DFT results

compound  symmetry  system  theory  remark  highest zone-center phonon frequency [cm-1]
MgHgZnTe3  P3m1  -4.5% biaxial strain in the (0001) plane, other dimensions held  MACE-MPA-0 (machine-learned potential)  without LO-TO splitting  275
PdIn  Pm-3m  +3% biaxial strain in (001), no Poisson relaxation  PBE  without LO-TO splitting  110
TiMoAl6  C2/m  -  PET-OMat-S (machine-learned potential)  without LO-TO splitting  365
HfSSe  C2/m  [010], [100] shear strain component = +3.6%  r2SCAN+rVV10  without LO-TO splitting  315
ordered Nb0.5Ta0.5Al5  P312  -  PET-OMat-S (machine-learned potential)  without LO-TO splitting  347
Ge3Si  P-3m1  -0.8% uniaxial strain along [0001]  PET-OMAD-S (machine-learned potential)  without LO-TO splitting  389
rock-salt ScS  Fm-3m  +3% biaxial strain in the (111) plane  PET-OMat-S (machine-learned potential)  without LO-TO splitting  291
Zr4GaAlC2  P-6m2  -  SevenNet-0 (machine-learned potential)  without LO-TO splitting  499